Calculated properties

Within DFT (PBEsol), full-Heusler MnCo₂Al (remark: doubtful: two programs disagree under PBEsol) is found to have a N(E) within ~0.4 eV of EF of 0.710 states/eV per atom.
Within r2SCAN meta-GGA, a neutral La vacancy in La2PdNi3As4 (space group P-4m2) (30-atom cell) is found to have a N(E) within ~0.4 eV of EF of 0.551 states/eV per atom.